Within r2SCAN+rVV10, the reaction Si-Si + NH3 → Si-NH2 + H-Si of one molecule with one Si-Si bond in Si-rich hydrogenated amorphous silicon nitride (a-SiN:H, 13 at.% H, Si52N56H16 supercell) (site-averaged over 3 representative bonds) (remark: this method missed its lab check on reaction energies; the glass is a bond-switching model; many such bonds gave no path) is found to have an energy change on reaction, starting from the free gas and the gas-free glass (negative when favoured) of 0.74 eV.

Within optB88-vdW//rev-vdW-DF2, the dissociation of adsorbed CH3CH2OH into adsorbed CH3CH2O and H on CH2CHCH2-precovered Ir(111) (2.9 CH2CHCH2 per nm²) (slab area 1.03 × 10⁻¹⁴ cm² per cell) (remark: not checked against measurements; the layer rearranges into a higher form than its reference, and a lower one may exist) is found to have a reaction energy E_rxn, non-interacting separate adsorbates of 0.07 eV.

The etch step (*NH)SiF(CH3)2 + HF(g) + NH3(g) → *NH2 + NH3(g) + SiF2(CH3)2(g) (HF breaking the last Si-N back bond, with NH3 as the proton's relay) on α-cristobalite SiO2(101) with 4.9 single silanols per nm² (1.63 nm² cell) was studied in r2SCAN+rVV10 (remark: not checked against measurements), where its relative energy of the separated products (separated reactants = 0) equals -0.60 eV, its energy of the adsorbed products relative to the separated reactants equals -1.36 eV and its ΔE_des for removal of both gas-phase products equals 0.76 eV.

Within r2SCAN+rVV10//rev-vdW-DF2, the reaction CH3C(O)2CHC(O)O* + O* → CH3C(O)2CC(O)O* + OH* on Rh(100) (remark: not checked against measurements) is found to have a reaction energy E_rxn, non-interacting separate adsorbates of 0.12 eV.

The etch step (*N)2SiF2 + HF(g) + HF(g) → (*N)SiF3 + *NH + HF(g) (HF breaking the Si-N back bond, with a second HF as the proton's relay; once the site has reacted with 1 HF) on NH2/NH-terminated a-Si3N4 (4.3 NH2 nm⁻², 4.3 NH nm⁻²) (1.16 nm² slab cell, reaction at the Si with starting bonds of 1.59 and 1.60 Å to F and 1.71 and 1.73 Å to N, of which the 1.71 Å one is cleaved) was studied in RPBE//r2SCAN+rVV10 (remark: not checked against measurements; one patch of a glass that a learned potential made; one site of one small amorphous model; the surface is metastable, as it has a lower form), where its reaction energy ΔE at the most favourable site found (isolated reactants to isolated products) equals -1.25 eV.

The etch step (*Ge)2GeF2 + F(g) → (*Ge)GeF3 + *Ge• (F• breaking the Ge-Ge back bond; once the site has reacted with 1 F2) on Ge(111) with one F on each top Ge atom (periodic surface cell, 1.25 nm² in area) was studied in r2SCAN+rVV10 (remark: not checked against measurements; an adsorbed atom starts beneath the surface; its electronic state is in doubt), where its product energy with respect to the separated reactants equals -3.29 eV.

cleavage of the Al–EtCp bond in adsorbed Al(CH3CH(CH2)CH3)2(EtCp) to give Al(CH3CH(CH2)CH3)2* + EtCp* on Ni2Al3(10-11), Al-terminated was studied in r2SCAN+rVV10//rev-vdW-DF2 (remark: this method puts whole depositions too far uphill; an adsorbate's ring lies on the surface, and has nearly left its metal), where its reaction energy E_rxn, non-interacting separate adsorbates equals -0.69 eV.

The reaction Zn(C2H5)2(g) → ZnC2H5* + C2H5* (dissociative adsorption; ZnC2H5 goes to the N atom and C2H5 to the Al atom) at two bonded surface atoms (bare Al and bare N) on AlN(11-20) (clean surface) (simulation box cross-sectional area: 1.07 nm2) was studied in RPBE//r2SCAN+rVV10 (remark: not checked against measurements; the path is probably at a poor site), where its energy change on forming the product from the separated reactants equals -0.33 eV.

Within rev-vdW-DF2, the reaction Al(CH3CH(CH2)CH3)2(EtCp)* → Al(CH3CH(CH2)CH3)2* + (EtCp)* on Al-terminated NiAl(100) (remark: this method puts whole depositions too far uphill; a bond is so stretched that an adsorbate may be little more than its pieces; an adsorbate's ring lies on the surface, and has nearly left its metal) is found to have a reaction energy E_rxn, non-interacting separate adsorbates of -0.90 eV.

Within r2SCAN+rVV10, the ligand transfer F* + TiCl4 → Cl* + TiFCl3, which hands Cl to a top Sn atom (originally bonded to 6 F; already with 2 Cl in place of as many F) on SnF4(001) (1.65 nm² cell) (remark: not checked against measurements; a state may be metastable) is found to have a ΔEr between separated reactants and separated products, surface in its lowest-lying structure found of 0.10 eV.

the reaction SiH3Cl* → SiH2Cl* + H* on Co/Si-terminated CoSi(100) precovered with 3.4 CH2CHCH2 per nm² (1.17 nm² cell) was studied in r2SCAN+rVV10//rev-vdW-DF2 (remark: not checked against measurements; the layer rearranges into a higher form than its reference, and a lower one may exist; it may split as it lands; the slab's lower magnetic state isn't used), where its reaction energy E_rxn, non-interacting separate adsorbates equals -0.71 eV.

The reaction N-GaMe2* + N → N-GaMe(CH2)* + NH (hydrogen abstraction by a radical; following N-H* + GaMe3 → N-GaMe2* + CH4; the grafted Ga is bonded to one N and one NH2 of the surface) on GaN(10-10) slab whose top Ga atoms each carry one NH2 and whose top N atoms each carry one H (simulation box cross-sectional area: 0.99 nm2) was studied in RPBE//r2SCAN+rVV10 (remark: not checked against measurements), where its ΔE from infinitely separated reactants to infinitely separated products equals 0.60 eV, its ΔE (separated reactants → adsorbed products, before desorption) equals 0.60 eV and its desorption energy of the gaseous byproduct equals 0.00 eV.